{"compound": "Pca2₁ Hf0.5Zr0.5O2 with 12.5% Gd on cation sites, compensated by vacancies on 3.12% of O sites", "system": "stress-free, one quasi-random Hf14Zr14Gd4O62 cell, lowest unconstrained path found for polarization reversal in 32 formula units", "method": "DFT (PBEsol)", "remark": "not checked against measurements", "energy barrier for polarization reversal [meV per formula unit]": 62.2}
{"compound": "GaN (gallium(III) nitride)", "system": "cobalt in an interstitial position (Co_i), net spin 3 μB at charge +2 and 2 μB at charge +1", "method": "r²SCAN + one-dimensional multiphonon theory with HSE06 coupling", "remark": "other routes probably dominate; such values missed their lab check badly, and real capture can be far faster", "electron-capture cross section of the +2 charge state at 300 K, direct multiphonon process [cm²]": 3.6e-21}
{"compound": "formation of W(NH2O)(OH)Cl2 from WO2Cl2 and NH3 via gas-phase addition", "method": "r²SCAN-D4//ωB97X-D3(BJ)", "remark": "not checked against measurements; DFT didn't confirm the whole path; part of the path wasn't followed, so the barrier may be higher; strong spin-orbit coupling is left out", "singlet TS enthalpy at 298 K with respect to the isolated reactants (step 2 of 2) [kJ mol⁻¹]": 398.8}
{"compound": "Cu(111) (clean surface)", "system": "reaction AlMe2(OiPr) → C5H12AlO* + H* (by C-H scission; AlMe2(OiPr) = isopropoxodimethylaluminium) at a full inhibitor layer of acetic acid (bound by AcOH → C2H3O2* + ½ H2; 6.7 per nm²), less one molecule per cell,, 1.48 nm² cell, gas at 10 Pa", "method": "transition-state theory on r²SCAN+rVV10", "remark": "not checked against measurements; the inhibitors move aside, over an unknown barrier; with estimated vibrations", "log10 of the attempt frequency for reaction from the adsorbed state in s⁻¹ at 250 °C": 13.3, "decadic logarithm of the rate coefficient in s⁻¹ for reaction out of the adsorbed state at 250 °C": -0.8}